H2 adsorbed on (110)-oriented molybdenum after prior adsorption of 1.7 C₅H₅ groups per nm², 1.75 nm² cell | rev-vdW-DF2 | nearest-neighbour H_ads–Mo_surf distance 1.87 angstrom | internal H-H bond length of the adsorbate 0.91 angstrom